Simulation summary

formula & case & theory & remark & E$_f$ (q = 0) [eV] \\
\hline
(O$_2$)_i in low-density a-InGaZnO$_4$ (ρ = 4.75 g cm⁻³) & next to a cavity, relaxed structure at charge 0: triplet-state O$_2$, first O not metal-bound, second O bound to Zn at 2.45 Å, E$_F$ = E$_C$, O$_2$ gas reference & r²SCAN & a learned potential made the glass; not checked against measurements, and a related check on crystals missed; without dispersion; one site in one model & -0.19 \\